Task: estimate the rev-vdW-DF2 result for C in place of one Ta atom 0.9 Å below the N-terminated ε-TaN(10-11) surface (C relaxes off the site) (remark: a host atom moved far off its site).
Answer: distance from C to the nearest Ta 2.07 Å